DFT results

| compound | space group | case | theory | remark | result |
|---|---|---|---|---|---|
| a-In–Ga–Zn–O with cation ratio In:Ga:Zn = 2:2:1 | - | O atom (bonded to 3 In at 2.00 to 2.10 Å), pristine, quenched model 1 | r2SCAN meta-GGA | such values missed their lab check; a learned potential made the glass | quadrupole coupling C_Q of ¹⁷O 4.46 MHz; field-gradient asymmetry η 0.58 |
| HfO2:Ce (Pca2₁, Ce on 6.25% of cation sites) | - | film constrained in plane to the (001) net of the polar phase, biaxially strained by -2%, own lowest-energy orientation, alloy modeled by one Hf30Ce2O64 SQS | r2SCAN+rVV10 | - | volume per cation site 33.54 Å³; mean in-plane stress (positive if tensile) -0.9 GPa |
| isolated slab with 6 metal-atom layers built from bulk antipolar Pbca HfO2 in the (100) orientation | - | Miller indices refer to a 10.0 × 5.2 × 5.0 Å cell, 1 O per 26 Å² cell on each surface replaced by 2 F each | r2SCAN+rVV10 | not checked against measurements | effective coordination number in cation layer 1 (counted from the surface, mean of both faces) 5.8; effective coordination number in cation layer 2 (counted from the surface, mean of both faces) 6.8; effective coordination number in cation layer 3 (counted from the surface, mean of both faces) 6.9 |
| zinc-blende GeSi | F-43m | substitutional Zr impurity at the Ge site (Zr_Ge), ordered approximant, 1e20 defects/cc, charge state 0, Zr in its relaxed off-site position | PBEsol (partly with r2SCAN force constants) + T-matrix and Boltzmann transport | the same calculation in r2SCAN missed its lab check; from a small supercell, whose images affect the defect strongly; the real, disordered material conducts heat much less well | mean phonon-defect scattering rate (0.5 THz) 0.057 ns⁻¹; mean phonon-defect scattering rate (1 THz) 1.0 ns⁻¹; mean phonon-defect scattering rate (1.5 THz) 7.5 ns⁻¹; mean phonon-defect scattering rate (2 THz) 90 ns⁻¹; mean phonon-defect scattering rate (3 THz) 92 ns⁻¹; mean phonon-defect scattering rate (4 THz) 76 ns⁻¹ |
| CsCl-type ZrOs | - | r2SCAN-relaxed structure | r2SCAN+SOC | - | product ρλ of resistivity and mean free path (constant mean free path) 21.3 ×10⁻¹⁶ Ω m² |
| bixbyite indium oxide | Ia-3 | Zn–H complex (Zn_In–H_i), charge 0, C1 symmetry, local vibrational mode: the highest of 3, mainly a stretch of O-H | r2SCAN meta-GGA | - | share of the mode's kinetic energy (on the defect's H) 0.93; share of the mode's kinetic energy (on an O 1.01 Å from the defect's H) 0.07; angle of the motion from a ⟨110⟩ direction (for the defect's H) 10 degrees |
| wurtzite GaN | P63mc | F on N's site next to Mg on Ga's site, charge +1, atom: N with 3 Ga at 1.91 to 1.92 Å and 1 Mg at 1.99 Å, 2.0 Å from the defect | PBEsol ΔSCF on r2SCAN geometries | such values missed their lab check | core-level N 1s binding-energy shift (relative to the perfect crystal) -0.29 eV |
| CH3N adsorption on Si-terminated MnP-type RhSi(011), axes ordered b < a < c | - | - | optB88-vdW//rev-vdW-DF2 | the same calculation in rev-vdW-DF2 missed its lab check | formation energy (against CH4(g), NH3(g) and H2(g)) 1.29 eV |
| W (110), bare | - | reaction C5H7O2* + H2 → Hacac + H* at a full inhibitor layer of acetylacetone (enol) (bound by Hacac → C5H7O2* + ½ H2; 2.7 per nm²), 1.48 nm² supercell | RPBE//r2SCAN+rVV10 | r2SCAN+rVV10 missed its lab check on layers' densities and losses | activation barrier (from the adsorbed state) 0.72 eV; transition-state energy (relative to the separated reactants) 0.75 eV; largest barrier from a minimum on the path itself 1.47 eV; reaction energy (from the separated reactants to the adsorbed products) 0.02 eV; reaction energy (from the separated reactants to the separated products) -0.20 eV; desorption energy of the gaseous product -0.22 eV |
| the reaction Si2H6* → 2 SiH3* on Mo(110) precovered with 3.6 Br per nm² | - | 1.12 nm² cell | harmonic transition-state theory on r2SCAN+rVV10//rev-vdW-DF2 | the same calculation in rev-vdW-DF2 missed its lab check on clean surfaces' barriers; it may split as it lands; only an estimate, as no saddle converged; further bonds break past the saddle | log10 of the forward rate constant in s⁻¹ (200 °C) 13.0; log10 of the forward rate constant in s⁻¹ (300 °C) 12.9; log10 of the forward rate constant in s⁻¹ (400 °C) 12.7 |
| (111) surface of iridium carrying 3.9 F per nm² on the terrace | - | etch step *IrF + *F → IrF2(g) (the Ir is an adatom, and takes F from the terrace), 1.02 nm² surface cell | r2SCAN+rVV10 | a structure isn't fully relaxed | Bader charge of the reacting Ir atom at the transition state 0.77 e; Bader charge of the reacting F atom at the transition state -0.56 e |
| bare Pnma-NiSi(010) (shortest cell edge along b) | - | C atom (in C3H10AlN; bonded to 3 H and N; one of 3 alike) of reacted AlH3(NMe3) (split into C3H11AlN (on Ni and Si) and H (on Si)), adsorbate coverage of 0.89 per nm² | r2SCAN ΔSCF on r2SCAN+rVV10 geometries | its lab check passed, but had no case like this; the thin slab distorts; the surface is metastable, as it has a lower form; other products may be lower; the hole is probably overscreened in this small cell | core-level C 1s binding energy (from the Fermi level, calibrated to one measured line) 286.99 eV |
| chlorine substituting for oxygen in amorphous InGaZnO4 | - | Fermi level at the conduction band edge, reference states ½Cl2 and ½O2, oxygen site with original nearest neighbors Ga (1.83 Å) and In (2.11, 2.18, 2.27 Å) | HISS | a learned potential made the glass; not checked against measurements; one site in one model; a lower form of another sort isn't counted | formation energy (charge +1) 3.60 eV |
| a-In–Ga–Zn–O with cation ratio In:Ga:Zn = 4:2:3 | - | O atom (bonded to 2 In and 1 Ga; 2.91 Å from the defect) at interstitial H (charge -1; as a hydroxyl; nearest metals In at 2.4 Å, In at 2.5 Å, Ga at 2.9 Å, Ga at 2.9 Å and In at 3.1 Å) | HSE06 on r2SCAN geometries | such values missed their lab check; a learned potential made the glass; it may ionize in a larger cell; metals trap two of the electrons, and in HSE06 such forms are almost never as stable as charge +1; includes a lasting rearrangement of the glass | quadrupole coupling C_Q of ¹⁷O 5.48 MHz |
| gaseous Sn(dmamp)2 | - | name: bis(1-dimethylamino-2-methyl-2-propoxo)tin | ωB97M-V without VV10//ωB97X-D3(BJ) | not checked against measurements | mean static electronic polarizability 31.8 Å³ |
| m-HfO2(001) on a-SiO2 | - | Si atom (bonded to 1 H at 1.55 Å and 3 O at 1.60 to 1.63 Å; bonded to the added H; 0.8 Å into the amorphous SiO2 from the interface) at an O vacancy with added 2 H (charge +2; 0.1 Å into the monoclinic HfO2 from the interface) in a stack | HSE06 ΔSCF | atoms' shifts narrowly missed their lab check; one small model of the interface; the frozen core made Si's shifts 12% too large in test molecules | core-level Si 2p binding-energy shift (relative to the mean line inside the amorphous SiO2 without the defect) 0.68 eV |